Calculated properties

At the r2SCAN+rVV10 level, the reaction NH2N(CH3)2(g) → NH2* + N(CH3)2* (dissociative adsorption; NH2 goes to the N atom and N(CH3)2 to the Ga atom) at two top atoms that face each other across a trough (bare Ga and bare N) on clean (101̄0)-oriented GaN surface (surface cell area 1.32 nm²) shows a N–N distance for the bond formed in the reaction, in the product of 1.50 Å and a length of the newly formed N-Ga bond in the product of 1.90 Å.